Calculated properties

[r²SCAN+U] Li2NiGeO4 (space group Pmn21, No. 31): magnetic moment = 0.00 μB per atom
[DFT-r2SCAN] antifluorite Be2B: magnetic moment = 0.00 μB per atom
[DFT-r2SCAN] magnesium beryllium oxide (MgBe4O5) (space group P21, No. 4): magnetic moment = 0.00 μB per atom
[DFT-PBE] Na3(SO4)Br (space group R3m, No. 160): magnetic moment = 0.00 μB per atom
[DFT-PBE] sodium aluminum hydride (NaAlH4) (space group I41/a, No. 88): magnetic moment = 0.00 μB per atom
[DFT-r2SCAN] calcium yttrium iron nitride (Ca2YFe2N5) (space group Immm, No. 71): magnetic moment = 0.00 μB per atom
[r²SCAN+U] cesium vanadium oxide (CsVO2) (space group I-42d, No. 122): magnetic moment = 0.00 μB per atom
[r²SCAN+rVV10] Tl2NiVCl6 (space group Fm-3m): magnetic moment = 0.50 μB per atom
[DFT-r2SCAN] zinc iridium selenide (ZnIr2Se4) (space group Fd-3m, No. 227): magnetic moment = 0.00 μB per atom
[DFT-r2SCAN] Pd2(OH)F3 (space group P21, No. 4): magnetic moment = 0.00 μB per atom
[DFT-PBE] titanium cobalt boride (Ti3Co5B2) (space group P4/mbm, No. 127): magnetic moment = 0.00 μB per atom
[r²SCAN+rVV10] lead magnesium fluoride (Pb2MgF6) (space group P21, No. 4): magnetic moment = 0.00 μB per atom
[DFT-r2SCAN] KNi(SeH)Se (space group P21/m, No. 11): magnetic moment = 0.00 μB per atom
[DFT-PBE] molybdenum oxide (MoO2) (space group R3m, No. 160): magnetic moment = 0.00 μB per atom
[r²SCAN+D4] P3N4H2Br7 (space group Cm, No. 8): magnetic moment = 0.00 μB per atom
[DFT-r2SCAN] Heusler Ni2HfAl (space group Fm-3m): magnetic moment = 0.00 μB per atom
[DFT-r2SCAN] BaSr2MgSi2O8 (space group P-3m1, No. 164): magnetic moment = 0.00 μB per atom
[r²SCAN+U+rVV10] strontium lanthanum iron oxide (SrLaFeO4) (space group I4mm, No. 107): magnetic moment = 0.00 μB per atom
[DFT-r2SCAN] potassium lanthanum oxide (KLaO2) (space group R-3m, No. 166): magnetic moment = 0.00 μB per atom
[PBE+U] ilmenite NiMnO3 (space group R-3): magnetic moment = 0.20 μB per atom; vs lab value: saturation moment per atom = 0.152 μB (0 K)
[DFT-r2SCAN] LiSr2SiO4F (space group P21/m): magnetic moment = 0.00 μB per atom
[DFT-r2SCAN] TlOF (space group Fddd, No. 70): magnetic moment = 0.00 μB per atom
[DFT-r2SCAN] zirconium chromium boride (ZrCr2B6) (space group P6/mmm, No. 191): magnetic moment = 0.00 μB per atom
[DFT-PBE] half-Heusler YPdBi: magnetic moment = 0.00 μB per atom